- (2×1) Si(001) with H termination everywhere else, band of the twist of GeH2 bonded to Ge and Si (mixed with the wag of GeH2 bonded to Ge and Si; one mode per cell) at the reacting site after the step Ge2H6(g) → Ge2H5* + H* (at the two atoms of one dimer (bare Si and bare Si)), supercell cross-section 2.4 nm²: r²SCAN+rVV10 (remark: not checked against measurements; the product may have lower forms) per-cell infrared absorption intensity for light polarized normal to the surface 23 km/mol
- amorphous In-Ga-Zn oxide (In:Ga:Zn = 2:3:1), O atom (bonded to 1 In, 1 Ga and 1 Zn; 3.39 Å from the defect) at an O vacancy (charge 0; the missing O was bonded to 3 In; nearest metals In at 1.8 Å, In at 2.0 Å, In at 2.5 Å, Zn at 3.4 Å and Ga at 3.5 Å): r2SCAN (remark: not checked against measurements; a learned potential made the glass; with the core hole its sign may differ) initial-state contribution to the O 1s binding energy shift from the average over O atoms in the defect-free film -0.11 eV, initial-state chemical shift of the O 1s XPS binding energy from the same atom's defect-free value 0.12 eV
- dissociation of adsorbed HCHO into CH$_2$* and O* on Ru(0001) bearing 1.3 hexafluoroacetylacetonate per nm², 1.59 nm² cell, hfac: hexafluoroacetylacetonate: RPBE//rev-vdW-DF2 (remark: any barrier to entering the layer is left out) transition-state energy referenced to the vapor-phase reactant 0.36 eV
- dissociative electron attachment to gas-phase (AlI$_3$)2 yielding AlI$_3$⁻ and AlI$_3$: CCSD(T)//ωB97X-D3(BJ) (remark: not checked against measurements) E$_{th}$ (thermochemical, 0 K) -0.77 eV